First-principles data

At the B3LYP level, K4Ta2Sb2O11N [Amm2] (close pair) shows a computed ε(lowest unoccupied) − ε(highest occupied) of 1.649 eV, a total magnetic moment per cell of 2 μ_B and a maximum site-projected spin moment of 0.799 μ_B. At the PET-OMat-S (machine-learned potential) level, LuLa [P-6m2] shows a lowest q = 0 optical phonon frequency ν_opt (minus sign if imaginary) of 58.20 cm⁻¹. According to PBEsol+D3(BJ), MgZnF4 [I41md, no. 109] (remark: doubtful: it includes the strain energy of another functional's geometry) has an alloy formation enthalpy from the P42/mnm parent compounds MgF2 and ZnF2 of 1.994 meV per atom. According to GGA-PBE, fct CoPt(110) (film thickness 7.5 Å) has an electronic density of states near the Fermi level (within about 0.2 eV) of 1.444 states/eV per atom and a maximum site-projected spin moment of 2.024 μ_B. At the GGA-PBE level, half-Heusler MnNiAs shows an a-axis lattice constant of 5.642 Å, a density of 6.973 g cm⁻³, an avg. NN distance r_NN of 2.443 Å and a shortest interatomic distance d_min of 2.443 Å. At the SevenNet-0 (machine-learned potential) level, Hf2Zr3VN6 [C2, no. 5] shows a volume per atom of 12 Å³/atom. At the SevenNet-0+D3(BJ) (machine-learned potential) level, a Pb-on-Bi substitution in demicheleite-(Br) (BiSBr) [Pnma, no. 62] (1 out of 8) shows a substitution energy of 0.0 eV. At the HSE level, MoTa3O8 [Cm, no. 8] shows a total magnetic moment per atom of 0.2 μ_B/atom.